- HF2⁻ attack on a Ge(SiH3)2(OH)-SiH3 cluster representing SiGe with Ge–Si bond rupture in aqueous medium, reactants plus 3 explicit H2O, etchant conc. 1 M, direct non-adduct route: ωB97M-V/C-PCM//B3LYP-D4 (remark: this method missed its lab check; a structure keeps a stray imaginary mode) G(TS) − G(separated reactants) for Ge–F bond making, Ge–Si bond breaking and 2 H transfers at 25 °C 158.7 kJ/mol
- gaseous Si(NHtBu), name: (tert-butylamido)silicon: CCSD(T)//ωB97X-D3(BJ) (remark: not checked against measurements; a ground state's spin is unsure; the ion is at best metastable) AEA 0.08 eV, first VDE of the corresponding monoanion 0.31 eV